compound  space group  system  method  remark  result  measured
Fe2Pt5Pd5  C2/m  Au substituting for Pt (next to 2 Fe, 7 Pd and 3 Pt), 1 in 15  GGA-PBEsol  -  DOS near E_F (about ±0.4 eV) 0.964 states/eV per atom; near-E_F spin polarization -12.19 %; total magnetic moment per cell 26.56 μ_B; largest local magnetic moment (spin contribution) 3.252 μ_B  -
Sn2CuPdLa  No. 11  (010) facet, film 6.7 angstroms in thickness  GGA-PBEsol  -  work function Φ 4.0 eV  -
Au2BaP4  No. 70  substitutional Sn impurity at the P site, 1 out of 16  r2SCAN meta-GGA  -  ΔE_sub 1.2 eV  -
GaRh2Mn  No. 123  substitutional In impurity at the Ga site, 1 out of 8  GGA-PBEsol  -  ΔE_sub 1.0 eV  -
PdRh2La2  No. 127  -  r2SCAN meta-GGA  -  atomic volume 22 Å3/atom  -
Mo3VS4Te4  Imm2  neutral S vacancy (next to 3 Mo), 24-atom cell, from the pure elements  rVV10  -  defect formation energy 3.4 eV  -
YGd3O6  No. 148  substitutional N impurity at the O site (site 2 of 2), dopant: N, 8.33%  GGA-PBEsol  -  computed maximum gap around the Fermi energy 2.335 eV; computed HOMO-LUMO gap 0.342 eV  -
orthorhombic Pt3Si  -  substitutional Ga impurity at the Si site, 1 out of 8  r2SCAN meta-GGA  -  ΔE_sub 0.4 eV  -
MnRhP  Pnma  (001) surface, 10.5 Å film  PBEsol+DMFT  -  highest long-lived on-site d-electron moment in the paramagnetic (PM) phase 3.587 μ_B; maximum instantaneous local moment of a d shell 3.726 μ_B  -
ZrCu3  P63/mmc  (0001) surface, 8.4 Å film  HSE06 hybrid DFT  -  DOS near E_F (about ±0.2 eV) 0.610 states/eV per atom  -
Pd9FeMg2  No. 123  -  r2SCAN meta-GGA  -  cell parameter a 3.905 Å; cell length c 11.73 Å  -
In2BiAg2Au3  No. 69  -  PET-OMat-S (machine-learned potential)  -  heat of formation 0.0 eV atom⁻¹  -
Zn3Cd2Mg3O8  No. 156  neutral Zn-site vacancy (site 2 of 3), 48-site supercell  r2SCAN meta-GGA  -  average displacement of first-nearest-neighbor atoms away from the defect site 0.382 Å; maximum host-atom displacement Δr_max 0.448 Å  -
C15 TaV2  Fd-3m  Nb substituting for V, 1 in 16  AM05  doubtful: it includes the strain energy of another functional's geometry  ΔE_sub 0.4 eV  -
scandium(III) telluride  No. 70  (001) facet, film 6.1 angstroms in thickness  GGA-PBEsol  -  surface energy per unit area 0.5 J m⁻²  -
Zr5RhZn4  P4/mmm  -  GGA-PBEsol  -  atomic volume 18 Å3/atom  -
MnLi2TeO6  No. 5  neutral O-site vacancy (site 2 of 3), 30-site supercell  r²SCAN+rVV10  -  total magnetic moment per cell 9 μ_B; largest local magnetic moment (spin contribution) 2.625 μ_B  -
CuBSSe  No. 24  -  AFQMC  -  E_coh 4.182 eV atom⁻¹  -
W2Mo2STe7  P3m1  Cr substituting for W (next to 6 Te), 1 in 6  optPBE-vdW  doubtful: it includes the strain energy of another functional's geometry  ΔE_sub 0.0 eV  -
Pd2RuO6  No. 162  -  rVV10  -  DOS near E_F (about ±0.4 eV) 0.455 states/eV per atom; near-E_F spin polarization -74.47 %; largest local magnetic moment (spin contribution) 1.211 μ_B  -
Mo4WS10  No. 8  -  HSE06+D3(BJ)  -  computed E_g (direct) 1.920 eV; m_h* (harmonic average over directions) 0.657 m_e  Mo0.8W0.2S2 (alloy, P63/mmc): optical gap 1.82 eV (monolayer, PL emission energy, photoluminescence)
BaFe2Al9  P6/mmm  Pt substituting for Fe, 1 in 4  GGA-PBEsol  -  ΔE_sub -1.5 eV  -
WNbTa2C3  No. 160  (11-20) facet, film 7.7 angstroms in thickness  r2SCAN meta-GGA  -  computed bandgap 0.0 eV  -
Co7Zr4Ge3Si3  No. 160  neutral Co antisite on the Zr site (13-fold site), 34-site supercell  r2SCAN meta-GGA  -  DOS near E_F (about ±0.4 eV) 0.376 states/eV per atom; near-E_F spin polarization -8.97 %; total magnetic moment per cell 2.914 μ_B; largest local magnetic moment (spin contribution) 1.799 μ_B  -
Li2S  Pnma  (010) surface, 9.4 Å film  rSCAN  -  CBM depth below vacuum 1.7 eV  -
CaMgGa3  I-4m2  (100) surface, 6.3 Å film  r²SCAN+D4  doubtful: the cells may differ in a second way, such as a distortion that only some of them made, so their differences needn't come from the stated change  surface energy per unit area 1.1 J m⁻²  -
TlOsOCl4  -  nanosheet  DFT-LDA  -  work function Φ 6.6 eV  -
BiInTe2  No. 160  -  TASK  -  m_h* (harmonic average over directions) 0.136 m_e  -
SnHf2Se6  No. 162  nanosheet, thickness of 3 layers  HSE06+D3  -  energy of cleavage 0.2 J m⁻²  -
La8As3P3N  No. 166  -  r²SCAN+SOC  -  DOS near E_F (about ±0.4 eV) 0.546 states/eV per atom  -
CrSnAgSe3  No. 63  (010) facet, film 14.4 angstroms in thickness  r2SCAN meta-GGA  -  DOS near E_F (about ±0.2 eV) 0.103 states/eV per atom; near-E_F spin polarization 82.79 %; largest local magnetic moment (spin contribution) 3.072 μ_B  -
MnZn2PN4  No. 42  substitutional Sn impurity at the P site, 1 out of 4  r2SCAN meta-GGA  doubtful  total magnetic moment per cell 0.176 μ_B; largest local magnetic moment (spin contribution) 3.687 μ_B  -